CoAg3Zn4 (P4/mmm) was studied in PBEsol, where its N(E) within ~0.2 eV of EF equals 0.333 states/eV per atom, its arithmetic mean of the Voigt and Reuss shear moduli equals 45.66 GPa, its E_VRH equals 122.1 GPa, its C11 equals 188.1 GPa, its C12 equals 84.21 GPa and its C13 equals 110.9 GPa.
Within r2SCAN+rVV10, a (010) slab of Sc2In2GaN5 (Immm) (slab thickness = 6.8 Å) is found to have a calculated minimum direct band gap of 1.164 eV.
A vanadium-on-Cr substitution in Sc2CrH6 (Fm-3m) (site fraction 1/4) was studied in MS0, where its total magnetic moment per cell equals 1 μB and its largest local magnetic moment (spin contribution) equals 0.931 μB.
A neutral Ge vacancy (site 3 of 7) in SiGe (P1) (28-atom cell, Si-rich) was studied in PBEsol, where its defect formation enthalpy ΔHf equals 3.2 eV.
Within PBEsol, a neutral Ca vacancy in LiCaN (P42/mmc) (24-atom cell) is found to have a calculated largest energy gap near the Fermi level of 1.145 eV and a calculated HOMO-LUMO gap of 0.000 eV.
A neutral H interstitial in MoCoNi2 (I4/mmm) (36-atom cell) was studied in HSE06, where its N(E) within ~0.4 eV of EF equals 0.535 states/eV per atom.
A (001) slab of HfTaSi (I4/mmm) (slab thickness = 21.7 Å) was studied in PBEsol, where its N(E) within ~0.2 eV of EF equals 0.576 states/eV per atom.
Within r2SCAN, a neutral Zn-site vacancy (8-fold site) in Y3Pt2Zn9 (C2/m) (28 atoms per supercell, pure elements as reference) is found to have a defect formation enthalpy ΔHf of 1.4 eV.
Within AM05, a neutral Ge-site vacancy in Sr4GeSeI2 (P2/m) (32 atoms per supercell, pure elements as reference) (remark: doubtful: it includes the strain energy of another functional's geometry) is found to have a defect formation enthalpy ΔHf of 3.4 eV.
ScAgHfSe4 (Imma) was studied in HSE06, where its calculated density equals 6.108 g/cc, its mean distance to the closest neighbouring atom equals 2.633 Å, its a-axis lattice constant equals 7.868 Å, its unit-cell edge length b equals 7.966 Å, its unit cell dimension c equals 11.23 Å and its average distance from Ag to its 4 nearest neighbors equals 2.618 Å.
Within HSE06, a (110) slab of PdAl (P213) (slab thickness = 13.7 Å) is found to have a N(E) within ~0.2 eV of EF of 0.285 states/eV per atom.
A neutral Mg-on-Zn antisite in Ba3Mg4Zn4 (I-42m) (33 atoms per supercell, pure elements as reference) was studied in r2SCAN+SOC (remark: doubtful: it includes the strain energy of another functional's geometry), where its defect formation enthalpy ΔHf equals 0.4 eV.
Within PET-OMat-S (machine-learned potential), a (001) slab of RhNi3 (Pmmn) (slab thickness = 8.8 Å) is found to have a surface energy σ of 2.1 J/m^2.
An In-on-Cu substitution in 3R-copper aluminum oxide (site fraction 1/7) was studied in PBEsol, where its substitution energy equals 0.7 eV.
Within PBEsol, a (11-20) slab of BaSbAsO6 (P312) (slab thickness = 5.1 Å) is found to have an ionization energy of 7.2 eV.
Within PBEsol, BaCaZnP2 (Cmc21) is found to have a CBM effective mass of 0.31 m₀.
A free-standing 2D crystal of PbSnSSe (Pm) (2-layer) was studied in rVV10 (remark: doubtful), where its electron affinity equals 4.8 eV.
A (11-20) slab of Pb2CdSnTe4 (R3m) (slab thickness = 8.9 Å) was studied in MACE-MPA-0 (machine-learned potential), where its surface energy σ equals 0.1 J/m^2.
Within LDA, a (100) film of PdZrSb2 (about 8 Å thick (on the ordered crystal's own axes), with As for the outermost Sb) (remark: doubtful) is found to have a N(E) within ~0.2 eV of EF of 0.714 states/eV per atom.
Within DD-r2SCANH, neutral interstitial S in MgHgS2 (R-3m) (28 atoms per supercell) is found to have a calculated largest energy gap near the Fermi level of 2.433 eV and a calculated HOMO-LUMO gap of 2.433 eV.
Au substituting for Zn in La2Pt3Zn2 (P21/m) (1 in 8) was studied in HSE06, where its substitution energy equals 0.2 eV.
Within r2SCAN, neutral interstitial S in Mg2In3MnS8 (R-3m) (28 atoms per supercell) is found to have a maximum displacement of a host atom from its unrelaxed position of 0.953 Å.
Within HSEsol, a (0001) slab of Mg4Cu2Zn (R-3m) (slab thickness = 7.0 Å) is found to have a calculated Eg of 0.0 eV.
Cl substituting for N in Ti2AlN (P63/mmc) (1 in 8) was studied in MGGAC, where its N(E) within ~0.4 eV of EF equals 0.427 states/eV per atom.